DFT results

We ran PET-OMAD-S (machine-learned potential) on ordered MgS0.4Se0.2Te0.4 in Cm, No. 8 and found that its bulk modulus is 44 GPa.
When Ni3Ta in Pmmn, No. 59 is calculated with EAM (force field), the bulk modulus is 204 GPa.
We ran SevenNet-0 (machine-learned potential) on Cs2Zn2SbP in P-6m2 and found that its bulk modulus is 22 GPa.
When C2NbSi in P3m1, No. 156 is calculated with PET-OMat-S (machine-learned potential), the bulk modulus is 187 GPa.
When Ir2MnMo in P4/mmm, No. 123 is calculated with DFT (PBEsol), the bulk modulus is 316 GPa.
When Sc3InO in Pm-3m is calculated with DFT (PBEsol), the bulk modulus is 108 GPa.
We ran SevenNet-l3i5 (machine-learned potential) on NbW2AlC2 in P63/mmc and found that its bulk modulus is 236 GPa.
When Cd3SeTe2 in C2, No. 5 (with the lattice vectors of Hg3SeTe2) is calculated with PET-OMAD-S (machine-learned potential), the bulk modulus is 49 GPa.
When Cu3Nb2Ti in P63/mmc, No. 194 is calculated with MACE-MPA-0 (machine-learned potential), the bulk modulus is 142 GPa.
We ran SevenNet-l3i5 (machine-learned potential) on CuPdSn6 in R-3 and found that its bulk modulus is 52 GPa.
When FeGa5Zr6 in Immm, No. 71 is calculated with DFT (PBEsol), the bulk modulus is 116 GPa.
Measurements on Fe (Im-3m) find a bulk modulus of 170 GPa (isothermal). We ran DFT (PBEsol) on Fe in Fm-3m, No. 225 and found that its bulk modulus is 298 GPa.